Simulation summary

tetragonal Fe2NiPt3 (P4/mmm, #123) was studied in r²SCAN + SOC, where its m_orb(Fe) for M ∥ c equals 0.073 μ_B, its Fe orbital magnetic moment (spin quantization axis along a) equals 0.071 μ_B and its Ni orbital magnetic moment (spin quantization axis along a) equals 0.056 μ_B.

Within r²SCAN + SOC, trigonal Sc2CoCuSn2 (P3m1, #156) is found to have an orbital contribution to the Co magnetic moment with spins oriented along [−0.37 −0.73 1] of 0.086 μ_B.

Within r²SCAN + SOC, trigonal MnSnVCl6 (P-31c, #163) is found to have a m_orb(Mn) for M ∥ c of 0.005 μ_B and a m_orb(Mn) for M ∥ [1 −1 0] of 0.005 μ_B.

tetragonal V2Co2Pd (P4/mbm, #127) was studied in r²SCAN + SOC, where its m_orb(Co) for M ∥ c equals 0.026 μ_B and its Co orbital magnetic moment (spin quantization axis along a) equals 0.025 μ_B.